Computed values

| formula | space group | case | method | result |
|---|---|---|---|---|
| Ba3Nb2O7 | I4/mmm, tetragonal | wavelength: 633, thickness: 200 | PBEsol | polarization-dependent reflectance difference (633 nm) 0 points |
| Hg4TaCl6 | Pm, monoclinic | wavelength: 633, thickness: 10 | r2SCAN+rVV10 | polarization-dependent reflectance difference (633 nm) 60 points |
| Li2PtSb | F-43m, cubic | wavelength: 633, thickness: 10 | PBEsol | polarization-dependent reflectance difference (633 nm) 0 points; average 400–700 nm optical absorption per particle volume for a small spherical nanoparticle in water 21.3 μm² per μm³; average 700–1350 nm optical absorption per particle volume for a small spherical nanoparticle in water 13.4 μm² per μm³; average interband ε2 from 800 to 2500 nm 8.1 |
| SrYS2 | R-3m | wavelength: 633, thickness: 10 | PBEsol | polarization-dependent reflectance difference (633 nm) 10 points; average 400–700 nm optical absorption per particle volume for a small spherical nanoparticle in water 11.5 μm² per μm³; average 700–1350 nm optical absorption per particle volume for a small spherical nanoparticle in water 35.3 μm² per μm³; average interband ε2 from 800 to 2500 nm 3.8 |
| Cs4CdC16 | P-3m1, trigonal | wavelength: 633, thickness: 10 | PBEsol | polarization-dependent reflectance difference (633 nm) 33 points; a* minus b* in the CIE L*a*b* colour space 24 |
| purple plague (AuAl2) | Fm-3m, cubic | wavelength: 633, thickness: 10 | PBEsol | polarization-dependent reflectance difference (633 nm) 0 points |
| Li4AgH3 | R-3m, rhombohedral | wavelength: 633, thickness: 10 | r²SCAN | polarization-dependent reflectance difference (633 nm) 59 points |
| CdTaS2 | P63/mmc | wavelength: 633, thickness: 200 | PBEsol | polarization-dependent reflectance difference (633 nm) 9 points |